Calculated properties

r2SCAN on r2SCAN+rVV10 geometries run on Ru(0001) slab with an ordered (2×2) overlayer of O adatoms in threefold hcp positions (¼ monolayer), N atom (bonded to 2 C and Si, and to Ru of the surface; one of 2 alike) of intact adsorbed SiH2(NMe2)2, θ = 0.99 nm⁻² (remark: at best metastable, as a reacted form is lower; a bond of the surface opens) finished: ground-state QTAIM charge of N = -1.34 e, Bader charge on core-ionised N, counting the hole's positive charge = -1.25 e, adsorbate Bader electron gain in the core-hole state (overstates charge transfer) = 0.56, max–min spread in initial-state N 1s chemical shifts among like atoms = 0.24 eV
r2SCAN on r2SCAN+rVV10 geometries run on OH- and H-passivated Ge(100)-2×1 (one of each per dimer, OH lining one side of the row and H the other), N atom (in C4H12NSi; bonded to 2 C and Si; accepting an H bond from O) of the adsorbed product of the step O-H* + SiH2(NEt2)2 → O-SiH2(NEt2)* + HNEt2, θ = 0.78 nm⁻² (remark: the product may have lower forms) finished: ground-state QTAIM charge of N = -1.53 e, Bader charge on core-ionised N, counting the hole's positive charge = -1.33 e, adsorbate Bader electron gain in the core-hole state (overstates charge transfer) = 0.15
r2SCAN on r2SCAN+rVV10 geometries run on clean (111) surface of Cu2O, N atom (bonded to O of the surface) of reacted NF3 (split into NO (with O from the slab, with no bond to the surface) and 3 × F (on Cu)), θ = 0.81 nm⁻² (remark: another termination may be more stable; the surface is metastable, as it has a lower form; includes a rearrangement of the slab; other products may be lower; less sure, as electrons probably drifted into a level that the hole pulls down) finished: Bader charge on core-ionised N, counting the hole's positive charge = 0.17 e, adsorbate Bader electron gain in the core-hole state (overstates charge transfer) = 1.84
r2SCAN meta-GGA run on cubic BN (F-43m, no. 216), Be substituting for B, charge -1, atom: N with 3 B at 1.52 Å and 1 Be at 1.65 Å, 1.6 Å from the defect finished: N Bader charge q (ground state) = -2.25 e, Δq_Bader(N) relative to the pristine bulk = -0.06 e